{"compound": "Fe3NiB2", "space_group": "Fmm2", "system": "(1 1 0) slab, 7.2 Å film", "method": "DFT-PBE", "E_vac − EF [eV]": 4.43}